Within HSE12s, CeAl2Ge2 (P-3m1) is found to have a calculated band gap of 0.00 eV.
Ti3Pt2NiGe3 (Imm2) was studied in LDA, where its calculated band gap equals 0.77 eV.
Within r2SCAN+D4, the (110) surface of InGaNAs (Pmc21) (13.2 Å film) is found to have a calculated band gap of 0.72 eV.
Within HSE06, the (110) surface of MoNiB2 (P21/m) (11.6 Å film) is found to have a calculated band gap of 0.00 eV.
Within QSGW, Zn2HgBiI3 (Pm) is found to have a calculated band gap of 1.67 eV.
CaPtP (P63/mmc) was studied in HSE06, where its calculated band gap equals 0.00 eV.
A two-dimensional crystal of MoNbS4 (Pmmn, No. 59) (2-layer slab) was studied in rev-vdW-DF2, where its calculated band gap equals 0.00 eV.
Within PBEsol, Sn2Pb2SSe3 (P4mm, No. 99) is found to have a calculated band gap of 0.00 eV.
Within HSE06, Ba3MnSb2O6 (P-3m1) is found to have a calculated band gap of 0.00 eV.
Mg4CoRh3Si2 (Amm2) was studied in r²SCAN, where its calculated band gap equals 0.00 eV.
InAl2Cu9 (Immm, No. 71) was studied in HSE06, where its calculated band gap equals 0.00 eV.
Within optB86b-vdW, the (111) surface of L12 Fe3Ni (Pm-3m) (6.0 Å film) is found to have a calculated band gap of 0.00 eV.